r²SCAN+rVV10 run on Rb2TeS2 (Cmc21) finished: occupation n_4p per Rb atom = 6.0, occupied Rb 4p band centre relative to the VBM = -10.99 eV, occupation n_5s per Te atom = 1.8, occupied Te 5s band centre relative to the VBM = -11.25 eV, occupation n_5p per Te atom = 3.9, occupation n_3p per S atom = 4.9
r²SCAN+rVV10 run on InSn2Bi (P4/mmm) finished: bulk modulus B = 50 GPa